{"compound": "CrRuFeGa", "space_group": "F-43m", "method": "N12", "density of states within about 0.4 eV of the Fermi level [states/eV per atom]": 0.900, "spin polarisation near the Fermi level [%]": 68.10, "largest spin moment on one atom [μB]": 1.172}
{"compound": "TaSeS", "space_group": "R3m", "system": "2 + 2 superlattice", "method": "r2SCAN+rVV10", "density of states within about 0.4 eV of the Fermi level [states/eV per atom]": 0.477}
{"compound": "ordered Fe₂In₀.₅Ga₀.₅", "space_group": "P3̄m1", "system": "1 + 1 superlattice", "method": "HSE", "density of states within about 0.4 eV of the Fermi level [states/eV per atom]": 0.244, "spin polarisation near the Fermi level [%]": -5.17, "largest spin moment on one atom [μB]": 2.879}
{"compound": "Cu₂SiGeAs₂Te₂", "space_group": "R3m", "system": "1 + 1 superlattice", "method": "OFR2", "density of states within about 0.4 eV of the Fermi level [states/eV per atom]": 0.294}
{"compound": "A15 Cr₃Rh", "method": "r²SCAN", "density of states within about 0.4 eV of the Fermi level [states/eV per atom]": 1.396}
{"compound": "Mn₂Co₄SiGe", "space_group": "P4/nmm", "system": "2 + 2 superlattice", "method": "DFT-LDA", "density of states within about 0.4 eV of the Fermi level [states/eV per atom]": 0.512, "spin polarisation near the Fermi level [%]": 19.37, "shear modulus (Hill average) [GPa]": 115.2, "Young's modulus (Hill average) [GPa]": 300.4, "largest spin moment on one atom [μB]": 2.950, "magnetocrystalline anisotropy (positive for an easy axis) [meV/atom]": 0.003}
{"compound": "YRh", "space_group": "P6₃/mmc", "method": "HSE", "density of states within about 0.4 eV of the Fermi level [states/eV per atom]": 0.345}
{"compound": "Sc₃TiNiPt", "space_group": "Pmma", "system": "2 + 2 superlattice", "method": "AM05", "density of states within about 0.4 eV of the Fermi level [states/eV per atom]": 0.970}
{"compound": "ordered Zr₂Si₀.₅Ge₀.₅", "space_group": "P4/nbm", "system": "1 + 1 superlattice", "method": "SCAN", "density of states within about 0.4 eV of the Fermi level [states/eV per atom]": 0.513}
{"compound": "Fe₄Pt₆CoNi", "space_group": "P4/mmm", "system": "1 + 1 superlattice", "method": "HSE", "density of states within about 0.4 eV of the Fermi level [states/eV per atom]": 0.423, "spin polarisation near the Fermi level [%]": -48.84, "largest spin moment on one atom [μB]": 3.496}
{"compound": "OsAl₂", "space_group": "Pnma", "method": "TASK", "density of states within about 0.4 eV of the Fermi level [states/eV per atom]": 0.276}
{"compound": "ordered Al₀.₅Ga₀.₅", "space_group": "Amm2", "system": "1 + 1 superlattice", "method": "r2SCAN+D3(BJ)", "density of states within about 0.4 eV of the Fermi level [states/eV per atom]": 0.367}
{"compound": "MnFePt₂Ni₄", "space_group": "P4̄m2", "system": "1 + 1 superlattice", "method": "DFT-LDA", "density of states within about 0.4 eV of the Fermi level [states/eV per atom]": 1.349, "spin polarisation near the Fermi level [%]": -7.74, "largest spin moment on one atom [μB]": 3.248}
{"compound": "WC-type MoN", "method": "TPSS", "density of states within about 0.4 eV of the Fermi level [states/eV per atom]": 0.580}
{"compound": "IrGaSi", "space_group": "P2/c", "system": "2 + 2 superlattice", "method": "r²SCAN", "density of states within about 0.4 eV of the Fermi level [states/eV per atom]": 0.259}
{"compound": "Ta₂Zn₃Pt₃", "space_group": "Pmm2", "system": "1 + 1 superlattice", "method": "mBEEF", "density of states within about 0.4 eV of the Fermi level [states/eV per atom]": 0.517}